Crystal; Space group; Case; Functional; Remark; Result
adsorbed Cl2 on clean anatase-TiO2(101); -; not dissociated, surface concentration 0.86E14 cm-2; r2SCAN+rVV10; not checked against measurements; adsorption energy E_ads (negative = exothermic) -0.45 eV
a Ga dangling bond (backed by two As and one O) near the interface of Al2O3 on Ga-terminated GaAs(001); -; 0.8 Å into the GaAs from interface 1, the upper cation-terminated (001) face of GaAs against Al2O3, total charge 0, reaction: Ga-H + HF → Ga-F + H2; RPBE; "one path at one site in one model; the start is hardly a minimum; not checked against measurements"; E(initial) w.r.t. isolated passivated site (q = 0) + gas-phase HF 1.43 eV
gaseous TiF(OH)3; -; name: fluorotrihydroxotitanium; ωB97M-V//ωB97X-D3(BJ); -; "O 2p character of the orbital vacated on vertical ionization 95 %; RMS radius of the vertically ionized orbital 1.9 Å"
substitutional C on the Si site near the SiO2/4H-SiC(1-100) interface; -; 1.1 Å into the 4H-SiC from interface 1, at a site bonded to 3 C + 1 O; HSE06 hybrid DFT; "one site in one model; includes a wider rearrangement of the stack; its rebonding leaves an atom further out short of a bond; this method missed its lab check; includes rebonding"; ΔQ between the relaxed geometries of charge states +2 and 0 11.6 amu^½ Å
gas-phase reaction SnMe2(NH2)2 → SnMe2(NH2) + NH2; -; -; a collision-limit estimate on PBE0-D3(BJ); not checked against measurements; "log₁₀ of the upper-bound high-pressure-limit rate coefficient in s⁻¹ at 200 °C -15.0; log₁₀ of the upper-bound high-pressure-limit rate coefficient in s⁻¹ at 300 °C -9.2; log₁₀ of the upper-bound high-pressure-limit rate coefficient in s⁻¹ at 400 °C -5.1"
SiBr3I on the Si-terminated (10-12) surface of NbSi2; -; -; rev-vdW-DF2; -; "adsorption-induced change in zero-point energy 0.01 eV; q_Bader(ads) -0.11 e; ΔΦ_ads at an area of 1.53 nm² per adsorbate -0.33 eV; highest harmonic wavenumber of the adsorbate 455 cm-1"
gaseous SiH(SiH3)2; -; name: hydridobis(silyl)silicon; r2SCAN-D4//ωB97X-D3(BJ); not checked against measurements; "ionisation energy (vertical) 8.15 eV; EA_vert 1.34 eV; adiabatic electron affinity EA_ad 2.06 eV; VDE (anion) 2.78 eV"
methylated amorphous SiO2 with 2.8 Si-CH3/nm² and 1.4 OH/nm² (model of SiOCH); -; "bis(ethylcyclopentadienyl)ruthenium adsorbed on a full inhibitor layer of HCOOH (bound by HCOOH + OH* → CHO2* + H2O; 1.4 per nm²), less one molecule per cell,, 1.45 nm² periodic slab model"; r2SCAN+rVV10; "one patch of a glass that a learned potential made; the slab may have a lower form"; "d(H_ads–O_surf), shortest 2.50 Å; z(Ru, precursor) − z(top heavy atom, undisturbed layer) 2.4 Å; net molecular charge in the adsorbed state (Bader partitioning) 0.01 e"
Si2CN4; Aea2; interstitial Mg; DD-RSH-CAM; "a lower state may be missing; the carriers may be the host's own; a further charge may be stable; this method missed its lab check"; "most positive thermodynamically stable charge state 2 e; lowest thermodynamically stable charge state 1 e"
first intermediate in the aqueous cleavage of the Si-O bond of SiF3-OSi(OH)2F (a cluster model of SiO2) by water; -; "3 further explicit waters, in pure water, associative path; at this point: adduct"; B3LYP-D4/C-PCM; -; Si(central)–O(leaving) bond length 1.630 Å
AlH(CH3)2Br* + TiBr3* ⟶ Ti(CH3)Br3* + AlH(CH3)Br* step at the Al-terminated γ-TiAl (110) slab; -; -; harmonic transition-state theory on r2SCAN+rVV10//rev-vdW-DF2; "the same calculation in rev-vdW-DF2 missed its lab check on barriers; the energy of spin polarization is rev-vdW-DF2's; the path may rise further; the barrier may be far too high, as the path may not begin at the reactant's lowest pose; only an estimate, as no saddle converged; the slab's lower magnetic state isn't used"; log10 kb (s⁻¹ per site, unit coverages) at 300 °C 6.2
a-Si3N4 slab terminated by NH2 (4.3 nm⁻²) and NH (4.3 nm⁻²); -; (dimethylamino)dimethyl(3,3,3-trifluoropropyl)silane adsorbed, in-plane cell area 1.16 nm², pressure of the gas 10 Pa; transition-state theory on rev-vdW-DF2//r2SCAN+rVV10; "not checked against measurements; one patch of a glass that a learned potential made; the slab has a lower form"; log10 θeq of the intact molecule at 250 °C, neglecting reactions -8.3